## Sr5V3O12F (space group P63/m)
r2SCAN results
pressure derivative of the highest mode frequency: 5.0 cm-1/GPa
mode gamma of the highest-energy phonon: 0.42
minimum mode Grüneisen parameter for frequencies at or above 50 cm-1: -3.2
B_0: 76 GPa

## monoclinic Ba(BrO3)2 (space group C2/c), free holes
HSE06+SOC results
peak τ-scaled power factor σS²/τ at 300 K: 13 ×10¹⁰ W/(m K² s)
peak τ-scaled power factor σS²/τ at 600 K: 17 ×10¹⁰ W/(m K² s)
peak τ-scaled power factor σS²/τ at 900 K: 16 ×10¹⁰ W/(m K² s)